Simulation summary

## Co$_2$FeAl(100) on a LaSF(001) substrate
r2SCAN+rVV10 with HSE06 band edges results
remark: this method failed a lab check: a barrier's change between two metals on one substrate
n-type Schottky barrier: -0.0841 eV
p-type Schottky barrier: 2.44 eV

## Pt(100) on a MgAl$_2$O$_4$(100) substrate, coincidence cell 4
r2SCAN+rVV10 with HSE06 band edges results
remark: this method failed a lab check: a barrier's change between two metals on one substrate
n-type Schottky barrier: 3.90 eV
p-type Schottky barrier: 3.37 eV

## Cd(0001)–HfO$_2$(101) (tetragonal zirconia type) interface
r2SCAN+rVV10 with HSE06 band edges results
n-type Schottky barrier: 1.93 eV

## Re(0001) on SnO2-ended BaSnO3(001) (cubic perovskite structure)
r2SCAN+rVV10 with HSE06 band edges results
n-type Schottky barrier: -0.223 eV

## P6/mmm ScB2(0001) on P21/c ZrO2(110)
r2SCAN+rVV10 with HSE06 band edges results
remark: this method failed a lab check: a barrier's change between two metals on one substrate
n-type Schottky barrier: 0.664 eV
p-type Schottky barrier: 4.54 eV

## TaO$_2$(100) on an AlSb(111)B substrate
r2SCAN+rVV10 with HSE06 band edges results
remark: this method failed a lab check: a barrier's change between two metals on one substrate
n-type Schottky barrier: 1.37 eV
p-type Schottky barrier: 0.185 eV

## TiTe$_2$(0001) on a MgI$_2$(0001) substrate
r2SCAN+rVV10 with HSE06 band edges results
remark: this method failed a lab check: a barrier's change between two metals on one substrate
n-type Schottky barrier: 2.21 eV
p-type Schottky barrier: 1.93 eV

## Ir$_4$Si$_5$(100) on a RbSmO$_2$(0001) substrate
r2SCAN+rVV10 with HSE06 band edges results
remark: this method failed a lab check: a barrier's change between two metals on one substrate; 4f levels left out
n-type Schottky barrier: 4.19 eV
p-type Schottky barrier: 0.690 eV